{"compound": "Pd3TiLa2Ge4", "space_group": "P-4m2, #115", "method": "DFT (r2SCAN)", "nearest-neighbour bond length d(Pd–Ge) [Å]": 2.53, "nearest-neighbour bond length d(Ti–Ge) [Å]": 2.61, "nearest-neighbour bond length d(La–Pd) [Å]": 3.28}
{"compound": "ScNa2RbBr6", "space_group": "R3, #146", "method": "r²SCAN+rVV10", "nearest-neighbour bond length d(Sc–Br) [Å]": 2.66, "nearest-neighbour bond length d(Na–Br) [Å]": 2.86, "nearest-neighbour bond length d(Rb–Br) [Å]": 3.26}
{"compound": "SnFe10Ba3O20", "space_group": "C2/m, #12", "method": "r²SCAN+U", "nearest-neighbour bond length d(Fe–O) [Å]": 1.84, "nearest-neighbour bond length d(Sn–O) [Å]": 2.02, "nearest-neighbour bond length d(Ba–O) [Å]": 2.59}
{"compound": "FeLaBa2O6", "space_group": "Fm-3m, #225", "method": "r²SCAN+U", "nearest-neighbour bond length d(Fe–O) [Å]": 1.88, "nearest-neighbour bond length d(La–O) [Å]": 2.33, "nearest-neighbour bond length d(Ba–O) [Å]": 2.98}
{"compound": "Sr2PO4I", "space_group": "P2_1/c, #14", "method": "DFT (r2SCAN)", "nearest-neighbour bond length d(P–O) [Å]": 1.53, "nearest-neighbour bond length d(Sr–O) [Å]": 2.47, "nearest-neighbour bond length d(Sr–I) [Å]": 3.43}
{"compound": "ScFrPo2", "space_group": "P6_3/mmc, #194", "method": "r²SCAN+rVV10", "nearest-neighbour bond length d(Sc–Po) [Å]": 3.05, "nearest-neighbour bond length d(Fr–Po) [Å]": 3.87}
{"compound": "AgGaAl5", "space_group": "P4/mmm", "method": "DFT (r2SCAN)", "nearest-neighbour bond length d(Ag–Al) [Å]": 2.69, "nearest-neighbour bond length d(Ga–Al) [Å]": 2.79}
{"compound": "AuRb5Br4", "space_group": "I4/mmm, #139", "method": "r²SCAN+rVV10", "nearest-neighbour bond length d(Rb–Au) [Å]": 3.42, "nearest-neighbour bond length d(Rb–Br) [Å]": 3.42}
{"compound": "HfNp2K3S6", "space_group": "C2/m, #12", "method": "r²SCAN+rVV10", "nearest-neighbour bond length d(Hf–S) [Å]": 2.61, "nearest-neighbour bond length d(Np–S) [Å]": 2.81, "nearest-neighbour bond length d(K–S) [Å]": 3.09}
{"compound": "Pt6Ni2Co", "space_group": "Fmmm, #69", "method": "DFT (r2SCAN)", "nearest-neighbour bond length d(Ni–Pt) [Å]": 2.60, "nearest-neighbour bond length d(Co–Pt) [Å]": 2.61}
{"compound": "VPbKCl6", "space_group": "P312, #149", "method": "r²SCAN+U+rVV10", "nearest-neighbour bond length d(V–Cl) [Å]": 2.40, "nearest-neighbour bond length d(Pb–Cl) [Å]": 2.87, "nearest-neighbour bond length d(K–Cl) [Å]": 3.09}
{"compound": "AlInCu2Rh2Ti2", "space_group": "P-4m2, #115", "method": "DFT (r2SCAN)", "nearest-neighbour bond length d(Rh–Al) [Å]": 2.59, "nearest-neighbour bond length d(Ti–Rh) [Å]": 2.59, "nearest-neighbour bond length d(Ti–Cu) [Å]": 2.60, "nearest-neighbour bond length d(Cu–In) [Å]": 2.73}